{"formula": "HfO2(001) (monoclinic, hydroxylated, 7.6 bridging OH/nm²)", "case": "band of the bend of OH bonded to two Hf (mixed with the bend of OH bonded to three Hf; the 4th highest in wavenumber of 5 such; one mode per cell) at the reacting site after the step O-H* + HfCl4 → O-HfCl3* + HCl, slab model with a cell area of 1.1 nm²", "xc": "rev-vdW-DF2", "remark": "such values missed their lab check in r2SCAN+rVV10; the product may have lower forms; less sure, as it couples to atoms that were held", "harmonic wavenumber [cm-1]": 607}
{"formula": "hydroxylated α-cristobalite SiO2(101) (single silanols, 4.9 OH/nm²)", "case": "Si atom (in C4H12NOSi; bonded to H, O and N, and to O of the surface) of the adsorbed product of the step O-SiH2(NEt2)* + N2O → O-SiH(NEt2)(OH)* + N2 (earlier: SiH2(NEt2)2 binds at O-H and loses NEt2 as HNEt2), θ = 0.61 nm⁻²", "xc": "r2SCAN on r2SCAN+rVV10 geometries", "remark": "the product may have lower forms", "Bader charge of Si (ground state) [e]": 3.04, "Bader charge of Si (with the core hole, counting its charge) [e]": 2.93, "adsorbate's gain of Bader electrons with the core hole (which overstates the charge transfer)": 0.22}
{"formula": "rutile TiO2 with 2 Al for Ti and 1 O vacancy in 8 formula units", "case": "lowest arrangement found, (101) film strained 50% of the way to the lattice of SnO2, space group P1, the ideal rutile cell's axes, single domain at 0 K and fixed strain", "xc": "DFT (LDA)", "remark": "the same calculation in r2SCAN+rVV10 missed its lab check; the cell is polar, so this may be a frozen ferroelectric's response; r2SCAN+rVV10 missed a lab check of how strain shifts anatase's soft mode; undoped rutile TiO2 comes out much too soft", "polarization induced by 1 MV/cm (normal to the film, in the softer sense) [μC/cm²]": 5.74, "energy density stored at 1 MV/cm (normal to the film, in the softer sense) [J/cm³]": 2.86}
{"formula": "YPdIn", "sg": "P-62m", "case": "geometry optimized at the r²SCAN level", "xc": "DFT-PBEsol", "mean Fermi velocity [×10⁵ m/s]": 4.30}
{"formula": "Ca3AuN", "sg": "Pm-3m", "case": "r2SCAN structure", "xc": "DFT-r2SCAN", "ballistic conductance per area (across the (001) plane) [×10¹⁵ S/m²]": 0.308, "ballistic conductance per area (across the (110) plane) [×10¹⁵ S/m²]": 0.364, "ballistic conductance per area (across the (111) plane) [×10¹⁵ S/m²]": 0.392}
{"formula": "bare RuAl(110)", "case": "surface Ru atom (bonded to 6 Al and 4 Ru, and to O and Mo of the adsorbate; 0.1 Å below the adsorbate-free surface's top heavy atom) beside reacted MoO2Cl2 (split into Cl2MoO (on Al and Ru) and O (on Al and Ru)), coverage 1.00 per nm²", "xc": "r2SCAN ΔSCF on r2SCAN+rVV10 geometries", "remark": "its lab check passed, but had no case like this; its calibration, in a metal, may not carry over; other products may be lower", "core-level Ru 3d5/2 binding energy (from the Fermi level, calibrated to one measured line) [eV]": 279.53}
{"formula": "InGaZnO4 in a low-density amorphous state at 4.75 g/cm³", "case": "O atom (bonded to 1 In, 1 Ga and 1 Zn; 2.89 Å from the defect) at an O vacancy holding one H (charge -1; as H on metal; the missing O was bonded to 2 In and 1 Ga; nearest metals Ga at 1.8 Å, In at 2.2 Å, Zn at 2.7 Å, Ga at 3.0 Å and In at 3.2 Å)", "xc": "HSE06 on r2SCAN geometries", "remark": "such values missed their lab check; a learned potential made the glass; it may ionize in a larger cell; metals trap two of the electrons, and in HSE06 such forms are almost never as stable as charge +1", "quadrupole coupling C_Q of ¹⁷O [MHz]": -3.50}
{"formula": "reaction W((CH3)3CN)(N(CH3)2)2* → W((CH3)3CN)(N(CH3)2)* + N(CH3)2* on W(110)", "xc": "rev-vdW-DF2", "remark": "this method missed its lab check", "activation barrier from the adsorbed reactant [eV]": 1.04}
{"formula": "gaseous SiMe2(NCO)", "case": "name: (isocyanato)dimethylsilicon", "xc": "binary-encounter-Bethe (BEB) theory on Hartree-Fock orbitals with an ωB97M-V threshold", "remark": "not checked against measurements", "electron-impact ionization rate coefficient (Maxwellian electrons, kT = 2 eV) [m³/s]": 4.6e-16, "electron-impact ionization rate coefficient (Maxwellian electrons, kT = 3 eV) [m³/s]": 2.8e-15, "electron-impact ionization rate coefficient (Maxwellian electrons, kT = 5 eV) [m³/s]": 1.6e-14, "electron-impact ionization rate coefficient (Maxwellian electrons, kT = 10 eV) [m³/s]": 8.4e-14}
{"formula": "the reaction CH2NC* → CH2* + CN* on Mo/N-terminated β-Mo2N(001)", "xc": "optB88-vdW//rev-vdW-DF2", "remark": "the same calculation in rev-vdW-DF2 missed its lab check; the program warned about an electronic state", "activation barrier from the adsorbed reactant [eV]": 1.13}
{"formula": "In-Ga-O in the amorphous phase (In:Ga at. ratio 3:1)", "case": "In atom (with a share of the trapped electrons; neighbours O at 2.07, 2.15, 2.16 and 2.19 Å; nearest metal In at 2.87 Å; 2.19 Å from the defect) at an O vacancy (charge 0; the missing O was bonded to 4 In; nearest metals In at 1.8 Å, In at 2.2 Å, In at 2.3 Å, In at 2.4 Å and Ga at 3.6 Å)", "xc": "DFT-r2SCAN", "remark": "not checked against measurements; a learned potential made the glass; with the core hole its sign may differ", "initial-state In 1s binding-energy shift (relative to its element's mean in the defect-free film) [eV]": 0.26, "initial-state In 1s binding-energy shift (relative to the same atom without the defect) [eV]": 0.16}
{"formula": "the gas-phase reaction Zn(OAc)2 → Zn(OAc) + OAc", "xc": "PBE0-D3(BJ)", "Zn-O distance to the leaving ligand in the reactant [Å]": 2.010, "total Wiberg-Mayer bond order to the leaving ligand": 0.42, "Bader charge on the leaving ligand in the reactant [e]": -0.67, "electronic dissociation energy to unrelaxed fragments [kJ/mol]": 435}
{"formula": "Br2 + In(OH)2(AsH2)(H2O) reaction yielding AsH2Br + InBr(OH)2(H2O) in water", "case": "pure water as a continuum only, non-dissociated solutes at 1 mol/L", "xc": "LC-ωPBE-D3(BJ)/SMD//B3LYP-D4", "remark": "checked against only a few measurements", "Gibbs energy of reaction at 25 °C [kJ/mol]": -211.1}
{"formula": "step in which adsorbed CH3C(O)CHC(CH2)O and adsorbed O react to give adsorbed CH2C(O)CHC(CH2)O and adsorbed OH on Ni(111)", "xc": "r2SCAN+rVV10//rev-vdW-DF2", "remark": "the same calculation in rev-vdW-DF2 missed its lab check; the barrier may be too low, as DFT didn't follow the whole path", "activation barrier from the separately adsorbed reactants [eV]": 0.97}
{"formula": "[In(H2O)6]3+ + C5H7O2- = [In(C5H7O2)(H2O)4]2+ + 2 H2O (aqueous)", "case": "ligand, in any protonation state: acetylacetonate", "xc": "r2SCAN-D4/SMD//B3LYP-D4 with no outer waters", "remark": "the same calculation in ωB97M-V/SMD missed its lab check; the method's mean absolute error on like measurements is 8.8 log units; a structure keeps a stray imaginary mode", "log10 of the binding constant at 25 °C": 20.2}
{"formula": "the intermediate in the aqueous oxidation of the Si-H bond of Si(OSiH3)3-H (a cluster model of silicon's native oxide) by H2O2 with HF", "case": "3 further explicit waters, etchant at 1 mol/L, its parts already together, multistep oxidation; at this point: adduct", "xc": "B3LYP-D4/C-PCM", "Si-H distance (bond to the leaving group) [Å]": 1.481}
{"formula": "a-Al2O3 with a surface OH coverage of 7.2 per nm²", "case": "reaction O-H* + MoCl5 → O-MoCl4* + HCl at a full inhibitor layer of butylsilane (bound by SiH3(nBu) + H* → SiC4H11* + H2; 2.7 per nm²), surface cell area 1.11 nm², p = 10 Pa", "xc": "transition-state theory on rev-vdW-DF2//r2SCAN+rVV10", "remark": "not checked against measurements; an unconfirmed saddle; one patch of a glass that a learned potential made; the separated products may be too high; the slab has a lower form; with estimated vibrations", "log10 of the net rate per site in s⁻¹, ignoring competing reactions (250 °C)": -5.7, "log10 of the net rate per site in s⁻¹, ignoring competing reactions (400 °C)": -5.0, "log10 of the net rate per site in s⁻¹, ignoring competing reactions (550 °C)": -4.5}
{"formula": "the gas-phase reaction SiCl2(NH2)2 → SiCl(NH2)2 + Cl", "xc": "a collision-limit estimate on r2SCAN-D4//PBE0-D3(BJ)", "remark": "not checked against measurements", "log10 of an upper bound on the high-pressure rate constant in s⁻¹ (200 °C)": -34.2, "log10 of an upper bound on the high-pressure rate constant in s⁻¹ (300 °C)": -25.2, "log10 of an upper bound on the high-pressure rate constant in s⁻¹ (400 °C)": -18.9}
{"formula": "TiSi2", "sg": "Fddd", "case": "Fe_Ti at the (001) stacking fault, 1/4[110] shift, indexed in the cell with c > a > b", "xc": "DFT-r2SCAN", "Bader charge of Fe (on the site nearest the fault plane) [e]": 0.15, "distance from Fe to its nearest atom (on the site nearest the fault plane) [Å]": 2.496, "Bader charge of Fe (far from the fault) [e]": 0.16, "distance from Fe to its nearest atom (far from the fault) [Å]": 2.49, "relaxation volume (far from the fault) [Å³]": -6.2}
{"formula": "In-Ga-O in the amorphous phase (In:Ga at. ratio 1:1)", "case": "O atom (bonded to 1 In and 2 Ga; 3.02 Å from the defect) at an O vacancy (charge 0; the missing O was bonded to 3 Ga; nearest metals Ga at 1.5 Å, Ga at 1.7 Å, Ga at 2.5 Å, In at 3.0 Å and Ga at 3.3 Å)", "xc": "DFT-r2SCAN", "remark": "not checked against measurements; a learned potential made the glass; with the core hole its sign may differ", "initial-state O 1s binding-energy shift (relative to its element's mean in the defect-free film) [eV]": -0.14, "initial-state O 1s binding-energy shift (relative to the same atom without the defect) [eV]": -0.07}
{"formula": "4H-SiC", "sg": "P63mc", "case": "interstitial C next to interstitial H, 4H polytype, charge 0, Cs symmetry, local vibrational mode: the 6th highest of 7", "xc": "DFT-r2SCAN", "remark": "may lie within the host's longitudinal optical band", "share of the mode's kinetic energy (on the defect's C)": 0.55, "share of the mode's kinetic energy (on a nearby C, the higher in share of 2 such)": 0.08, "share of the mode's kinetic energy (on a Si 1.81 Å from the defect's C, the higher in share of 2 such)": 0.08, "share of the mode's kinetic energy (on a nearby C, the lower in share of 2 such)": 0.08, "share of the mode's kinetic energy (on a Si 1.81 Å from the defect's C, the lower in share of 2 such)": 0.07, "share of the mode's kinetic energy (on the defect's H)": 0.05}
{"formula": "mono-H-terminated Si(111), one H per top-layer Si", "case": "etch step (*Si)GeF3 + HF(g) + H2O(g) → *SiH + GeF4(g) + H2O(g) (HF breaking the last Ge-Si back bond, with H2O as the proton's relay), in-plane supercell area: 1.15 nm2", "xc": "transition-state theory on r2SCAN+rVV10", "remark": "this method missed its lab check on barriers", "log10 of the rate constant of crossing the barrier in s⁻¹ (from the adsorbed state, 25 °C)": -17.4, "log10 of the rate constant of crossing the barrier in s⁻¹ (from the adsorbed state, 250 °C)": -5.2, "log10 of the rate constant of crossing the barrier in s⁻¹ (from the adsorbed state, 600 °C)": 1.3}
{"formula": "180° domain wall on the (100) plane in tetragonal PbTiO3", "case": "-1% in-plane biaxial strain, polar axis out of plane", "xc": "r2SCAN+rVV10", "mean bond length of Ti (inside a domain) [Å]": 1.921, "mean bond length of Pb (inside a domain) [Å]": 2.632, "mean bond length of Ti (at the wall) [Å]": 1.919, "mean bond length of Pb (at the wall) [Å]": 2.847, "mean bond length of Pb (at the moving wall's transition state) [Å]": 2.829, "mean bond length of Ti (at the moving wall's transition state) [Å]": 2.003}
{"formula": "gas-phase reaction WCl3 → WCl2 + Cl", "xc": "r2SCAN-D4//PBE0-D3(BJ)", "remark": "a ground state's spin is unsure", "reaction enthalpy at 298 K [kJ/mol]": 435.8}